Simulation summary

## triclinic Ge4La12S28Sn (No. 1)
DFT-r2SCAN results
ratio of bulk modulus to shear modulus: 2.06
longitudinal wave velocity: 4.76 km s⁻¹
transverse sound velocity: 2.58 km s⁻¹
Debye-averaged speed of sound: 2.88 km s⁻¹
θD: 296 K
amorphous limit of the lattice thermal conductivity: 0.66 W/(m K)